First-principles data

Crystal & Case & Theory & Remark & ΔE_seg, most stable site, referenced to the like site in bulk CuAl2 (negative for binding) [eV] \\
\hline
Mn substituting for Al at the (211) twin boundary in θ-CuAl2 & 1.36 solute atoms per nm² & r2SCAN meta-GGA & not checked against measurements; may include another fault beside the boundary & -0.42 \\